Compound & Symmetry & Theory & Calculated smallest direct gap [eV] & experiment \\
\hline
trigonal indium(III) oxide & P3̄m1, trigonal & HSE06 hybrid DFT & 2.211 & In2O3 (Ia-3): optical gap = 3.7 eV \\